DFT-LDA run on H6IrKLi2 (P-3m1) finished: electron band mass = 0.53 m_0